DFT results

At the r2SCAN meta-GGA level, orthorhombic Co1 Ge4 La2 Rh1 [Amm2, no. 38] shows a lanthanum 5d density of states at the Fermi energy per eV per lanthanum atom of 0.42, a lanthanum 4f density of states at the Fermi energy per eV per lanthanum atom of 0.069, a cobalt 3d density of states at the Fermi energy per eV per cobalt atom of 0.75, a rhodium 4d density of states at the Fermi energy per eV per rhodium atom of 0.37, a germanium 4s density of states at the Fermi energy per eV per germanium atom of 0.029 and a germanium 4p density of states at the Fermi energy per eV per germanium atom of 0.24.
At the r2SCAN shifted to the HSE06 gap level, triclinic O7 P2 Si1 [P-1, no. 2] shows an index of refraction at 42° to the b-axis for a wavelength of 589 nm of 1.60, a refractive index (589 nm, 29° from c) of 1.61 and a principal refractive index at 589 nm (30° from a) of 1.62.
According to r2SCAN meta-GGA, tetragonal Cr1 Fe1 Rh6 [P4/mmm, no. 123] has a Cr–Rh nearest-neighbor distance of 2.67 Å, a Fe–Rh nearest-neighbor distance of 2.67 Å and a dNN(Rh–Rh) of 2.67 Å.
At the r2SCAN+rVV10 level, orthorhombic Sb1 Se2 Sn3 [Pnma, no. 62] shows a tin 5s density of states at the Fermi energy per eV per tin atom of 0.13, a tin 5p density of states at the Fermi energy per eV per tin atom of 0.19, an antimony 5s density of states at the Fermi energy per eV per antimony atom of 0.057, an antimony 5p density of states at the Fermi energy per eV per antimony atom of 0.66 and a selenium 4p density of states at the Fermi energy per eV per selenium atom of 0.17.
According to r2SCAN meta-GGA, tetragonal Ba1 Ga1 Ge1 Pt2 [P4/nmm, no. 129] has an interband ε2 at 3 eV of 7.9 and an interband ε2 at 5 eV of 6.9.
At the r2SCAN meta-GGA level, monoclinic Pd1 Si2 Ti2 [C2/m, no. 12] shows a reflectance (λ = 450 nm) of 47 %, a reflectance (λ = 550 nm) of 50 %, a reflectance (λ = 633 nm) of 52 % and a reflectance (λ = 650 nm) of 53 %.
At the r2SCAN+U level, monoclinic Cr1 Na3 O6 Yb2 [C2/m, no. 12] shows an occupation n_5d per Yb atom of 1.3, a band center ε_5d − E_VBM of occupied Yb states of -3.19 eV, an occupation n_4f per Yb atom of 13.1, a band center ε_4f − E_VBM of occupied Yb states of -1.34 eV, an occupation n_3d per Cr atom of 4.1 and a band center ε_3d − E_VBM of occupied Cr states of -1.88 eV.
According to r2SCAN meta-GGA, tetragonal In3 Pd12 Zr1 [P4/mmm, no. 123] has an elastic modulus c11 of 202 GPa, an elastic modulus c12 of 150 GPa, an elastic modulus c13 of 145 GPa, an elastic modulus c33 of 198 GPa, an elastic modulus c44 of 79.7 GPa and an elastic modulus c66 of 79.2 GPa.